Task: estimate the r2SCAN meta-GGA result for tungsten on Si sites in the tetragonal WSi2(110) / Ta-terminated WC-type TaN(0001) coincidence interface (ground-state site, one antisite per 0.71 nm² of interface, 4:9 surface-cell match, rotation angle 0.2°, TaN under 3.1% and 2.3% in-plane strain) (remark: an idealized interface, with no sites tried inside the TaN).
Answer: d_min(W-Si) at the antisite atom 2.56 angstrom, d_min(W-Ta) at the antisite atom 2.66 angstrom, shortest W-W bond length at the antisite atom 2.66 angstrom, W-antisite Bader charge -0.06 e and Voronoi volume at the W antisite site 14.9 Å3

Task: estimate the r2SCAN meta-GGA result for W substituting for Si at the (112)[1-10] symmetric tilt grain boundary in C11b WSi2 (most stable site, one antisite atom per 0.82 nm²).
Answer: d_min(W-Si) at the antisite atom 2.41 angstrom, shortest W-W bond length at the antisite atom 2.60 angstrom, W-antisite Bader charge 0.31 e and Voronoi volume at the W antisite site 16.2 Å3